Relaxed structures from a DFT study of these cases:
- N on Si's site with added H near the interface of pseudomorphic Si0.75Ge0.25 on Si(001)
- N on Si's site near the interface of pseudomorphic Si0.75Ge0.25 on Si(001)

They can include metastable forms and reference structures, such as a clean host or a free molecule. Learned potentials proposed many of the starting structures, and made any amorphous part.

A periodic cell (Ge30HNSi209, charge +2), relaxed in HSE06:
241
Lattice="12.174 0 0 0 12.174 0 0 0 32.9198" pbc="T T T"
Si 7.907 0.618 0.68
Si 11.557 1.873 0.7
Si 3.03 3.055 0.707
Si 6.674 4.308 0.684
Ge 10.338 5.489 0.723
Si 1.822 6.723 0.717
Si 5.461 7.953 0.699
Ge 9.11 9.15 0.717
Ge 0.61 10.335 0.706
Si 4.26 11.589 0.712
Si 2.389 4.876 2.05
Si 6.104 6.138 2.04
Ge 12.161 0.052 2.117
Si 3.647 1.239 2.077
Ge 7.303 2.462 2.077
Si 10.963 3.645 2.119
Si 9.741 7.324 2.127
Si 1.229 8.52 2.131
Si 4.846 9.764 2.083
Si 8.464 11.003 2.083
Ge 4.231 5.55 3.404
Si 7.896 6.723 3.443
Si 6.664 10.374 3.446
Si 1.86 0.636 3.476
Si 5.458 1.823 3.453
Si 9.149 3.039 3.487
Si 0.6 4.297 3.467
Si 11.569 7.92 3.478
Si 3.044 9.199 3.493
Ge 10.263 11.606 3.534
Si 6.086 0.023 4.823
Ge 4.841 3.677 4.829
Si 3.593 7.354 4.831
Si 7.296 8.547 4.776
Si 10.976 9.74 4.831
Ge 1.194 2.447 4.881
Ge 8.514 4.88 4.864
Si 12.153 6.096 4.852
Si 2.493 11.05 4.88
Si 9.664 1.284 4.959
Si 1.795 6.718 6.203
Ge 5.469 7.935 6.175
Ge 9.135 9.1 6.194
Ge 0.629 10.399 6.225
Si 7.788 0.684 6.296
Si 11.519 1.842 6.288
Si 3.028 3.122 6.27
Si 6.641 4.294 6.253
Si 10.361 5.472 6.255
Si 4.319 11.723 6.27
Si 0.081 0.07 7.645
Si 10.863 3.637 7.643
Si 2.357 4.913 7.6
Si 6.052 6.106 7.598
Si 9.716 7.264 7.614
Si 1.201 8.518 7.574
Ge 4.875 9.817 7.6
Ge 8.593 11.013 7.613
Si 3.818 1.431 7.682
Si 7.033 2.485 7.693
N 5.351 2.173 8.723
Si 4.231 5.439 8.918
Si 1.95 0.682 9.006
Si 8.988 3.005 9.013
Si 0.553 4.253 8.992
Si 7.896 6.637 8.951
Ge 11.555 7.916 8.999
Ge 3.017 9.115 8.991
Si 6.762 10.303 8.959
Si 10.442 11.593 9.028
H 5.607 1.357 9.291
Si 4.894 3.527 10.12
Si 9.73 1.204 10.356
Si 1.233 2.451 10.353
Si 8.487 4.85 10.36
Si 0.021 6.07 10.378
Ge 3.662 7.229 10.408
Ge 7.344 8.458 10.421
Si 10.972 9.761 10.409
Si 2.387 10.965 10.35
Ge 6.272 11.747 10.728
Si 6.667 4.157 11.646
Ge 11.583 1.788 11.747
Si 3.103 2.988 11.652
Ge 10.33 5.494 11.737
Si 1.812 6.643 11.785
Si 5.502 7.824 11.789
Si 9.174 9.139 11.79
Si 0.623 10.332 11.766
Ge 4.168 11.531 11.817
Si 8.041 0.6 11.869
Si 7.317 2.437 13.13
Si 2.505 4.815 13.086
Si 6.083 5.973 13.108
Si 9.713 7.309 13.15
Si 1.25 8.502 13.114
Si 3.627 1.243 13.156
Ge 10.966 3.647 13.178
Ge 4.915 9.63 13.231
Si 8.576 10.899 13.216
Si 0.021 12.12 13.157
Si 1.833 0.566 14.514
Ge 5.487 1.811 14.54
Si 9.099 3.063 14.534
Si 0.692 4.224 14.485
Si 4.271 5.445 14.511
Si 7.899 6.652 14.491
Ge 11.571 7.926 14.515
Si 3.005 9.083 14.567
Si 6.751 10.33 14.582
Si 10.395 11.539 14.55
Ge 9.722 1.21 15.914
Ge 1.242 2.406 15.92
Si 4.881 3.668 15.929
Si 8.519 4.871 15.907
Ge 0.055 6.039 15.908
Si 3.676 7.264 15.901
Si 7.319 8.468 15.901
Si 10.964 9.74 15.941
Si 2.437 10.933 15.902
Si 6.091 12.132 15.938
Si 7.887 0.58 17.312
Si 11.564 1.821 17.314
Si 3.086 3.039 17.306
Si 6.707 4.261 17.282
Si 10.346 5.448 17.277
Si 1.877 6.686 17.305
Si 5.489 7.895 17.268
Si 9.135 9.101 17.274
Si 0.62 10.345 17.287
Si 4.254 11.539 17.277
Si 3.668 1.2 18.649
Si 7.303 2.429 18.648
Si 6.096 6.08 18.648
Si 9.757 7.283 18.638
Si 1.237 8.515 18.645
Si 4.874 9.719 18.638
Si 8.52 10.925 18.648
Si 10.956 3.645 18.661
Si 2.457 4.857 18.665
Si 0.005 12.163 18.655
Si 1.834 0.605 20.008
Si 5.485 1.817 20.015
Si 9.129 3.033 20.013
Si 0.615 4.26 20.01
Si 4.277 5.473 20.02
Si 7.925 6.689 20.003
Si 11.579 7.903 20
Si 3.053 9.124 20.012
Si 6.694 10.331 20.009
Si 10.348 11.548 20.005
Si 9.74 1.204 21.367
Si 1.223 2.431 21.368
Si 4.877 3.644 21.377
Si 8.524 4.864 21.37
Si 0.008 6.084 21.371
Si 3.66 7.3 21.375
Si 7.31 8.511 21.37
Si 10.963 9.728 21.366
Si 2.443 10.954 21.369
Si 6.094 12.164 21.37
Si 7.916 0.602 22.731
Si 11.566 1.823 22.725
Si 3.045 3.044 22.731
Si 6.701 4.258 22.734
Si 10.351 5.477 22.727
Si 1.83 6.696 22.732
Si 5.484 7.91 22.733
Si 9.135 9.127 22.729
Si 0.612 10.346 22.726
Si 4.265 11.565 22.73
Si 0.002 0 24.087
Si 3.654 1.219 24.09
Si 7.308 2.431 24.091
Si 10.958 3.651 24.087
Si 2.436 4.87 24.092
Si 6.089 6.085 24.094
Si 9.741 7.302 24.09
Si 1.219 8.524 24.09
Si 4.874 9.74 24.09
Si 8.526 10.954 24.093
Si 1.825 0.615 25.449
Si 5.478 1.83 25.449
Si 9.132 3.046 25.45
Si 0.607 4.266 25.45
Si 11.565 7.918 25.45
Si 3.045 9.137 25.448
Si 4.261 5.481 25.451
Si 7.915 6.698 25.452
Si 6.696 10.351 25.451
Si 10.35 11.571 25.452
Si 6.084 0.005 26.81
Si 9.741 1.225 26.814
Si 1.216 2.442 26.811
Si 4.869 3.656 26.81
Si 8.52 4.871 26.812
Si 12.171 6.093 26.812
Si 3.65 7.311 26.808
Si 7.305 8.526 26.811
Si 10.956 9.745 26.811
Si 2.434 10.964 26.808
Si 7.908 0.62 28.169
Si 11.565 1.841 28.176
Si 3.042 3.055 28.17
Si 6.691 4.268 28.172
Si 10.343 5.485 28.171
Si 1.824 6.708 28.169
Si 5.475 7.921 28.166
Si 9.128 9.143 28.171
Si 0.608 10.358 28.168
Si 4.255 11.577 28.171
Si 0.001 0.011 29.529
Si 3.647 1.232 29.534
Si 7.297 2.443 29.534
Si 10.956 3.668 29.541
Si 2.433 4.884 29.529
Si 6.076 6.095 29.529
Si 9.729 7.313 29.526
Si 1.216 8.535 29.53
Si 4.864 9.748 29.524
Si 8.518 10.972 29.531
Si 1.821 0.625 30.895
Si 5.469 1.843 30.899
Si 9.122 3.054 30.892
Si 0.612 4.284 30.898
Si 4.25 5.497 30.898
Si 7.898 6.712 30.884
Si 11.557 7.923 30.879
Si 3.043 9.144 30.892
Si 6.685 10.367 30.884
Si 10.346 11.587 30.887
Si 8.493 4.882 32.237
Si 7.267 8.536 32.237
Si 10.944 9.749 32.224
Si 2.459 10.98 32.247
Si 6.078 0.014 32.255
Si 9.74 1.234 32.26
Si 1.212 2.453 32.257
Si 4.851 3.67 32.261
Si 0.014 6.12 32.253
Si 3.641 7.323 32.266
